DFT results

Q: What does DD-r2SCANH with spin-orbit coupling give for rhombohedral Ba3 Lu2 O6 (R-3c)?
A: The offset of the lowest direct gap above the band gap computed with DD-r²SCANH is 0.03 eV.

Q: What does r2SCAN meta-GGA give for rhombohedral Ga1 Li2 Rh4 Zn1 (R-3m)?
A: The heat of formation is -0.38 eV atom⁻¹.

Task: estimate the r2SCAN meta-GGA result for orthorhombic La1 Pt2 Sn2 (Pmmn).
Answer: heat of formation -0.91 eV atom⁻¹

Q: What does HSE06 hybrid DFT give for cubic Li2 O3 Sr2 (I213)?
A: The average volume per atom is 15.7 Å³/atom.

Task: estimate the r2SCAN meta-GGA result for hexagonal H1 In1 Ni3 (P63/mmc) (remark: metallic, and in good metals electrons carry most of the heat).
Answer: Debye velocity v_D 3.13 km s⁻¹, longitudinal sound velocity along the fastest direction 5.85 km s⁻¹, minimum sound velocity over all directions 2.53 km s⁻¹, polycrystalline acoustic impedance 50.5 MRayl and minimum lattice thermal conductivity at room temperature (Cahill model) 1.11 W/(m K)

Q: What does r2SCAN+rVV10 give for tetragonal Cs2 Hg1 O4 Si1 (I-4)?
A: The crystal density is 6.28 g cm⁻³, the formation energy ΔE_cp relative to the most competing phases is 39 meV per atom and the atomisation energy per atom is 4.30 eV atom⁻¹.

Task: estimate the r2SCAN meta-GGA result for tetragonal Cu1 Mn1 Rb1 Se2 (I-4m2).
Answer: crystal density 5.00 g cm⁻³, formation energy ΔE_cp relative to the most competing phases -17 meV per atom and atomisation energy per atom 3.55 eV atom⁻¹

Task: estimate the r2SCAN+U result for SmMnO3 (R-3).
Answer: heat of formation -2.97 eV atom⁻¹

Q: What does DFT (PBE) give for tetragonal Cu1 Gd2 O5 Rb1 (P4/mbm)?
A: The magnetization M is 0.00 μB per atom.

Q: What does GW (G0W0@r2SCAN) give for orthorhombic Cu2 Lu1 S4 Sc1 (Pmc21) (start: r²SCAN)?
A: The calculated band-gap energy is 1.77 eV.

Q: What does r2SCAN meta-GGA give for orthorhombic Cs2CrO4 (caesium chromate) (Cmc21) (remark: the crystal is unstable)?
A: The ΔE for O2 release is 5.18 eV per molecule.

Q: What does DFT (PBE) give for Heusler LiAg2In?
A: The crystal density is 7.65 g cm⁻³, the formation energy ΔE_cp relative to the most competing phases is -48 meV per atom, the atomisation energy per atom is 2.47 eV atom⁻¹ and the density of states at the Fermi energy is 0.29 per eV per atom.

Task: estimate the r2SCAN+U result for rhombohedral Ca4 Fe1 O5 (R-3m).
Answer: heat of formation -2.90 eV atom⁻¹

Q: What does r2SCAN meta-GGA give for trigonal As1 Mg3 P1 (P-3m1)?
A: The magnetization M is 0.00 μB per atom.

Q: What does r2SCAN+D3 give for rock-salt europium monosulfide?
A: The heat of formation is -2.50 eV atom⁻¹.
When it is measured, the formation enthalpy is -451.9 kJ/mol (cubic, 298 K).

Q: What does r2SCAN meta-GGA give for tetragonal LiSrVO4 (lithium strontium vanadate) (I-4)?
A: The crystal density is 3.63 g cm⁻³, the formation energy ΔE_cp relative to the most competing phases is 37 meV per atom and the atomisation energy per atom is 5.64 eV atom⁻¹.